First-principles data

- Si on Al's site near the interface of amorphous Al2O3 on amorphous SiO2, 0.1 Å into the amorphous Al2O3 from interface 2, at a site bonded to 4 O: HSE06 (remark: one site in one model; a metastable level; includes a wider rearrangement of the stack; not converged with the cell's size; this method missed its lab check) defect level (0/-1) above E_V of a-Al2O3 3.31 eV, E_C − E_t (0/-1, a-Al2O3) 2.13 eV, defect level (0/-1) above E_V of a-SiO2 3.79 eV, E_C − E_t (0/-1, a-SiO2) 3.68 eV